{"compound": "Ba2LuIrO6", "space_group": "Fm-3m", "method": "r2SCAN", "V/N [Å^3/atom]": 14.2}